Simulation summary

Within r²SCAN, Mg$_2$Ag$_5$Au$_5$ (space group C2/m) is found to have a plasma frequency of 6.85 eV, a rms Fermi velocity of 11.1 ×10⁵ m/s, a resistivity times mean free path of 12.1 ×10⁻¹⁶ Ω m², a lowest plasma frequency of 6.64 eV, a highest plasma frequency of 6.96 eV and a resistivity times mean free path along best axis of 11.8 ×10⁻¹⁶ Ω m².
Within r²SCAN+U+rVV10, NiF$_3$ (space group C2/m) is found to have an energy above hull of 79 meV/atom and a density of 4.16 g/cm³.
Gd$_2$Pd$_3$PtSn$_2$ (space group P3m1) was studied in r²SCAN, where its sizes of spin moments (with spin-orbit coupling, Gd) equals 7.07 μB and its net spin moment (with spin-orbit coupling) equals 14.55 μB per formula unit.
Bi$_2$PdZrO$_6$ (space group C2) was studied in r²SCAN, where its mean electron effective mass equals 1.10 m_e.
Within r²SCAN, TiCoAl (space group P-62m) is found to have a magnetisation of 0.043 T and a spin polarisation at Fermi level of -1 %.
C$_{16}$H$_{19}$ClO$_2$S (space group P$\bar{1}$) was studied in r²SCAN+rVV10, where its volume equals 9 Å³/atom.
Y$_{10}$NiSi$_5$ (space group Fmm2) was studied in r²SCAN, where its formation energy equals -0.7 eV/atom.
Within r²SCAN+rVV10, AgSn$_2$As$_3$ (space group Cc) is found to have a shear modulus of 22.7 GPa, a Young's modulus of 60.4 GPa, a Poisson ratio of 0.33, a density of 5.77 g/cm³, a hydrostatic bulk modulus of 58.9 GPa and a universal anisotropy index of 0.71.
Pt$_2$PdSb (space group P4/mmm) was studied in r²SCAN, where its plasma frequency equals 4.46 eV, its rms Fermi velocity equals 3.55 ×10⁵ m/s, its resistivity times mean free path equals 11.1 ×10⁻¹⁶ Ω m², its lowest plasma frequency equals 3.98 eV, its highest plasma frequency equals 5.28 eV and its resistivity times mean free path along best axis equals 7.73 ×10⁻¹⁶ Ω m².
Cs$_2$EuI$_2$Cl$_2$ (space group I4/mmm) was studied in r²SCAN+rVV10, where its band centre from the valence band top (filled shells, I 5p) equals -3.68 eV, its electrons per atom (filled shells, Cl 3p) equals 5.5 and its band centre from the valence band top (filled shells, Cl 3p) equals -5.45 eV.
Within r²SCAN, Y$_2$Cr$_4$Si$_3$C$_3$ (space group C2/c) is found to have a mean Bader basin volume (Y) of 13.3 Å³, a mean Bader basin volume (Cr) of 9.7 Å³, a mean Bader basin volume (Si) of 18.5 Å³ and a mean Bader basin volume (C) of 11.2 Å³.
Sr$_3$Sn$_2$N$_2$ (space group I4/mmm) was studied in r²SCAN, where its resistivity times mean free path along worst axis equals 133 ×10⁻¹⁶ Ω m².
Within r²SCAN, Cu$_{11}$Zn (space group P2/m) is found to have a nearest neighbours (Cu–Cu) of 2.51 Å and a nearest neighbours (Cu–Zn) of 2.53 Å.
Within r²SCAN, Cs$_2$TlRuF$_6$ (space group Fm$\bar{3}$m) is found to have an energy above hull of 17 meV/atom, a cohesive energy of 3.91 eV/atom, a density of 5.69 g/cm³ and a formation energy with spin-orbit coupling of -2.394 eV/atom.
Within r²SCAN, LaZn$_2$Al$_2$ (space group I4/mmm) is found to have a formation energy of -0.5 eV/atom.
NaAg$_3$O$_2$ (space group Ibam) was studied in r²SCAN, where its mean Bader charge (Na) equals 0.86 e, its mean Bader charge (Ag) equals 0.45 e and its mean Bader charge (O) equals -1.10 e.
Within r²SCAN, TaPd$_5$Al (space group P4/mmm) is found to have a permittivity at 633 nm (ε1) of 25 and a permittivity at 633 nm (ε2) of 32.
Within r²SCAN, Zr6C5 (space group P3112) is found to have a states at the Fermi level of 0.25 per eV per atom.
BaAl2 (space group Imma) was studied in r²SCAN, where its interband ε2 (0.5 eV) equals 23, its interband ε2 (0.75 eV) equals 19, its interband ε2 (1 eV) equals 21, its interband ε2 (1.25 eV) equals 30, its interband ε2 (1.5 eV) equals 33 and its interband ε2 (2 eV) equals 27.
Ba2Zn(BO3)2 (space group C2/m) was studied in HSE, where its calculated band gap equals 5.7 eV.
Hf2CS MAX phase (space group P63/mmc) was studied in r²SCAN, where its unscreened plasma energy of free electrons equals 3.43 eV, its least unscreened plasma energy over polarisations equals 2.62 eV, its lowest plasmon equals 21.56 eV, its plasmonic quality −ε1/ε2 at 633 nm equals 0.32, its sunlight absorbed by an opaque piece equals 46 % and its daylight through a 10 nm film equals 40 %.
Within r²SCAN, Pd$_8$Zn$_2$Se (space group P4/mmm) is found to have a resistivity times mean free path along worst axis of 14.4 ×10⁻¹⁶ Ω m².
Within r²SCAN, Cs2RbLaF6 (space group P21/c) is found to have an energy above hull of 23 meV/atom, a cohesive energy of 4.65 eV/atom and a density of 4.18 g/cm³.
Within r²SCAN, Y4TiIr5 (space group P4/mmm) is found to have a permittivity at 633 nm (ε1) of -4.3 and a permittivity at 633 nm (ε2) of 15.
VF4 (space group Pmna) was studied in HSE, where its calculated least direct gap equals 4.01 eV.
Mg(ClO$_4$)$_2$·4H$_2$O (space group C2/m) was studied in r²SCAN+rVV10, where its mean electron effective mass equals 0.58 m_e.
Within r²SCAN+rVV10, YSb3Se6 (space group P21/m) is found to have a volume of 28 Å³/atom.
Within r²SCAN, Ta2Ni2Au (space group P4/mbm) is found to have a states at Fermi level with spin-orbit coupling of 0.83 per eV per atom.
LiYCoF$_6$ (space group P4$_2$nm) was studied in r²SCAN+U, where its formation energy equals -3.4 eV/atom.
Within r²SCAN+rVV10, RbAgPuSe$_2$S (space group P2$_1$/m) is found to have a field gradient Vzz (Rb) of -1.31 ×10²¹ V/m², a field gradient's asymmetry (Rb) of 0.50, a quadrupole coupling size (Rb) of 4.23 MHz, a highest NQR line (Rb) of 2.20 MHz, a field gradient Vzz (Ag) of 0.61 ×10²¹ V/m² and a field gradient's asymmetry (Ag) of 0.37.
Within r²SCAN, UVSe$_3$ (space group Pnma) is found to have a nearest neighbours (V–Se) of 2.57 Å and a nearest neighbours (U–Se) of 2.82 Å.
Within r²SCAN, Pd4Au4Sn (space group I4/mmm) is found to have a colour CIELAB (L*) of 80, a colour CIELAB (a*) of 1, a colour CIELAB (b*) of 5 and a colour CIELAB (C*) of 5.